DFT results

PET-OMat-S (machine-learned potential) predicts that ordered Al0.5Ga0.5PTe3Se (P1) has a VRH shear modulus G of 8.90 GPa, a Young's modulus (Voigt–Reuss–Hill average) of 21.68 GPa, a highest phonon frequency at q = 0 for the cell used in the calculation of 381.7 cm⁻¹, a ΔE_mix vs. P1 AlPTe3Se and P1 GaPTe3Se of 0.151 meV atom⁻¹, a Poisson's ratio from the Hill-averaged bulk and shear moduli of 0.217 and a vL (polycrystal) of 2.324 km/s. PET-OMAD-S (machine-learned potential) gives YAuCuSi2 (I-4m2) a VRH shear modulus G of 57.97 GPa, a Young's modulus (Voigt–Reuss–Hill average) of 150.0 GPa, an elastic tensor component C11 of 193.5 GPa, an elastic tensor component C12 of 59.21 GPa, an elastic tensor component C13 of 95.16 GPa and an elastic tensor component C33 of 213.5 GPa. PET-MAD-S 1.6 (machine-learned potential) predicts that SrLaCu2Sb2 (P-3m1) has a VRH shear modulus G of 35.52 GPa, a Young's modulus (Voigt–Reuss–Hill average) of 88.53 GPa, an elastic tensor component C11 of 121.6 GPa, an elastic tensor component C12 of 43.39 GPa, an elastic tensor component C13 of 34.75 GPa and an elastic tensor component C33 of 73.21 GPa. MACE-MPA-0 (machine-learned potential) predicts that Nb2PtAu (Cmmm) has a VRH shear modulus G of 80.95 GPa, a Young's modulus (Voigt–Reuss–Hill average) of 216.4 GPa, a Poisson's ratio from the Hill-averaged bulk and shear moduli of 0.337, a vL (polycrystal) of 4.825 km/s, a transverse acoustic velocity vT in polycrystalline form of 2.396 km/s and an elastic Debye temperature θD of 311.3 K. MACE-MPA-0 (machine-learned potential) gives Ba2CaAl (P4/mmm) a VRH shear modulus G of 10.39 GPa, a Young's modulus (Voigt–Reuss–Hill average) of 25.82 GPa, an elastic tensor component C11 of 32.59 GPa, an elastic tensor component C12 of 7.34 GPa, an elastic tensor component C13 of 13.31 GPa and an elastic tensor component C33 of 19.40 GPa. DFT-r2SCAN gives CsSnTe3 (P-1) a VRH shear modulus G of 4.91 GPa, a Young's modulus (Voigt–Reuss–Hill average) of 12.74 GPa, a highest phonon frequency at q = 0 for the cell used in the calculation of 203.7 cm⁻¹, a Poisson's ratio from the Hill-averaged bulk and shear moduli of 0.298, a vL (polycrystal) of 1.899 km/s and a transverse acoustic velocity vT in polycrystalline form of 1.018 km/s. MACE-MPA-0 (machine-learned potential) gives Eu4MgSe2Te3 (R3m) a VRH shear modulus G of 20.90 GPa, a Young's modulus (Voigt–Reuss–Hill average) of 53.68 GPa, an elastic tensor component C11 of 62.55 GPa, an elastic tensor component C12 of 30.30 GPa, an elastic tensor component C13 of 29.13 GPa and an elastic tensor component C33 of 71.27 GPa. SOGGA predicts that lead metatantalate (PbTa2O6) (P4/mmm) has a VRH shear modulus G of 93.29 GPa, a Young's modulus (Voigt–Reuss–Hill average) of 244.9 GPa, an elastic tensor component C11 of 443.3 GPa, an elastic tensor component C12 of 77.70 GPa and an elastic tensor component C13 of 126.6 GPa. PET-OMat-S+D3(BJ) (machine-learned potential) predicts that Sr3Mg2Cu2As4 (P-3m1) has a VRH shear modulus G of 42.04 GPa, a Young's modulus (Voigt–Reuss–Hill average) of 101.3 GPa, an elastic tensor component C11 of 125.2 GPa, an elastic tensor component C12 of 33.95 GPa, an elastic tensor component C13 of 28.86 GPa and an elastic tensor component C33 of 88.26 GPa. DFT-PBEsol predicts that Hg4Be3Se2Te5 (R3m) has a VRH shear modulus G of 17.64 GPa, a Young's modulus (Voigt–Reuss–Hill average) of 47.23 GPa, an elastic tensor component C11 of 65.93 GPa, an elastic tensor component C12 of 34.49 GPa, an elastic tensor component C13 of 36.29 GPa and an elastic tensor component C33 of 104.6 GPa. SevenNet-0 (machine-learned potential) gives YZn2SbO6 (R3) a VRH shear modulus G of 57.63 GPa, a Young's modulus (Voigt–Reuss–Hill average) of 152.6 GPa, an elastic tensor component C11 of 247.1 GPa, an elastic tensor component C12 of 126.3 GPa, an elastic tensor component C13 of 95.61 GPa and an elastic tensor component C33 of 188.6 GPa. MACE-MPA-0 (machine-learned potential) gives TaVTi4Ga2 (I4/mmm) (remark: doubtful: it relaxed to a cell whose proportions differ from the given one's by over 8%) a VRH shear modulus G of 56.66 GPa, a Young's modulus (Voigt–Reuss–Hill average) of 148.2 GPa, an elastic tensor component C11 of 204.2 GPa, an elastic tensor component C12 of 72.87 GPa, an elastic tensor component C13 of 113.0 GPa and an elastic tensor component C33 of 154.6 GPa.